DFT results

Q: What does PBEsol give for substitutional antimony on the platinum site in L12 MnPt3 (Pm-3m, cubic) (1-in-24 replacement) (remark: doubtful)?
A: The net spin moment of the cell is 34.58 μB.

Task: estimate the B1WC result for ZnPb2SnSe2S2 (P21/m, monoclinic).
Answer: calculated band gap 1.03 eV

Q: What does PET-OMAD-S (machine-learned potential) give for WS2O (P4/mmm, tetragonal)?
A: The volume is 20.6 Å³/atom.

Task: estimate the r2SCAN result for Y2CoAl (P4/mmm, tetragonal).
Answer: density of states within about 0.2 eV of the Fermi level 0.454 states/eV per atom, mean Fermi velocity 4.313 10⁵ m/s, spin polarisation near the Fermi level 5.51 % and largest spin moment on one atom 1.563 μB